[r2SCAN+rVV10] a-InGaZnO₄, reaction Ga-O + H2 → Ga-H + H-O of one molecule with one Ga-O bond, single site picked for low TS energy, d(Ga–O) = 1.89 Å, attacked Ga coordination 5 O, leaving O coordination 2 Ga + 1 Zn, angles to the bond at that O = 96°, 149° (remark: barely checked against measurements; a learned potential made the glass; other bonds change too; probably about 0.2 eV too low, to judge by coupled cluster on molecules; the search is unsure in glasses with a metal; reducing the cations instead may be far more favourable; the attacked bond doesn't fully break): E_TS (vs. free gas + empty glass) = 0.99 eV
[PW6B95-D3(BJ)//ωB97X-D3(BJ)] gas-phase abstraction Ru(EtCp)(dmpd) + CH3 → Ru(CH3C(CH2)CHC(CH2)CH2)(EtCp) + CH4, dmpd: 2,4-dimethylpentadienyl (remark: the same calculation in ωB97M-V missed its lab check on activation energies): doublet TS enthalpy relative to isolated reactants (T = 298 K) = 31.5 kJ mol⁻¹
[HSE06 ΔSCF on r2SCAN+rVV10 geometries] Al₂O₃(0001) (α phase, clean surface), O atom (bonded to H and C) of intact adsorbed HCOOH, areal coverage of 0.73 per square nanometer (remark: not checked against measurements; at best metastable, as a reacted form is lower; less sure, as electrons probably drifted into a level that the hole pulls down): XPS chemical shift of O 1s vs. O bonded to H and C in the free HCOOH molecule = 0.73 eV
[r2SCAN+rVV10 on rev-vdW-DF2 geometries] bare Ag(111), ordered monolayer of the thiol C8H18S (R-SH → RS* + ½ H2, R = octyl), 4.63 molecules per nm², 1 per cell (remark: this kind of calculation missed its lab check; without the metal adatoms that real thiolates bind; such changes were mostly too negative): WF shift vs. uncoated substrate = -0.48 eV
[r2SCAN+rVV10] Al(111) at a terrace loading of 5.4 Cl/nm², etch step *AlCl + *Cl → AlCl2(g) (the Al is an adatom, and takes Cl from the terrace), cell area 1.10 nm² (remark: not checked against measurements; another form of the site takes a further ligand with no barrier; the open-shell product is less sure): ΔE_rxn (to separated products) = 1.72 eV
[r2SCAN+rVV10//rev-vdW-DF2] the reaction HCN* → CN* + H* on Co/Si-terminated CoSi2(110) (remark: the same calculation in rev-vdW-DF2 missed its lab check): activation energy from the adsorbed reactant = 1.09 eV, transition-state energy relative to the gas-phase reactant = -0.66 eV
[rev-vdW-DF2] BH2 adsorbed on Rh(111): d_min(B–Rh), adsorbate B to surface Rh = 2.08 Å, d_min(H–Rh), adsorbate H to surface Rh = 1.63 Å, largest B-H bond length inside the adsorbate = 1.51 Å
[r2SCAN on r2SCAN+rVV10 geometries] Mo(110), with half a layer of O in threefold hollows (2×1), surface Mo atom (bonded to O and 10 Mo, and to Cl of the adsorbate; 1.1 Å below the adsorbate-free surface's top heavy atom; one of 4 alike) beside reacted TiCl4 (split into Cl2Ti (on Mo and O) and 2 × Cl (on Mo)), coverage 0.89 per nm² (remark: other products may be lower): Bader effective charge of molybdenum in the ground state = 0.36 e, Bader charge of Mo with the core hole (hole charge included) = -0.09 e, full span of initial-state Mo 3d5/2 XPS shifts within the set of like atoms (highest − lowest) = 0.14 eV
[r2SCAN+rVV10] clean Cu(111), reaction [C4H9S]* + TaCl5 → Cl* + [C4H9S]TaCl4 at a full inhibitor layer of butanethiol (bound by BuSH → C4H9S* + ½ H2; 6.1 per nm²), supercell area of 1.48 nm² (remark: not checked against measurements; the top may be a constrained point on the way into the layer): apparent barrier (transition state vs. separated reactants) = 3.91 eV
[transition-state theory on CCSD(T)//PBE0-D3(BJ)] gas-phase reaction GeH3(OEt) → GeH3(OH) + C2H4 (remark: not checked against measurements): log10 of the high-pressure-limit rate constant in s⁻¹ at 200 °C = -15.8, log10 of the high-pressure-limit rate constant in s⁻¹ at 300 °C = -10.6, log10 of the high-pressure-limit rate constant in s⁻¹ at 400 °C = -7.0
[r2SCAN+rVV10//rev-vdW-DF2] NH₂ adsorbed on Ir(211), A = 1.09 nm²: ΔE_f per adsorbate at 0.9 nm^-2 vs. NH₃(g) and H₂(g), mean = -1.43 eV, ΔE_f per adsorbate at 3.7 nm^-2 vs. NH₃(g) and H₂(g), mean = -1.17 eV, ΔE_f per adsorbate at 5.5 nm^-2 vs. NH₃(g) and H₂(g), mean = -0.98 eV, ΔE_f per adsorbate at 7.3 nm^-2 vs. NH₃(g) and H₂(g), mean = -0.75 eV, ΔE_f per adsorbate at 9.1 nm^-2 vs. NH₃(g) and H₂(g), mean = -0.57 eV, ΔE_f per adsorbate at 11.0 nm^-2 vs. NH₃(g) and H₂(g), mean = -0.47 eV
[LAK on r2SCAN geometries] GaAs (space group F-43m) doped with 3.4×10²⁰ cm⁻³ Si occupying 1.56% of the As sublattice, without spin-orbit coupling, periodic arrangement of neutral dopant atoms, undoped bulk r2SCAN cell dimensions (remark: not checked against measurements): dopant-induced VB edge shift (host-core reference) = 0.067 eV, retained spectral weight at the valence band maximum (VBM) = 95 %, Si share of the VB edge = 2.8 %, conduction-band shift ΔE_c relative to the undoped crystal, aligned at the host cores = 0.039 eV, Bloch character retained by the conduction band edge = 97 %, atom-projected weight of Si at the conduction band edge E_C = 0.2 %